Task: estimate the HISS result for the (001) surface of Pd4Ag (Immm) (13.8 Å film) (remark: doubtful: it includes the strain energy of another functional's geometry).
Answer: E_surf 1.62 J/m^2

Task: estimate the r²SCAN result for the monoclinic Sr2Ni2Sn2N(010) surface (#12) (8.3 Å thick film).
Answer: E_surf 1.06 J/m^2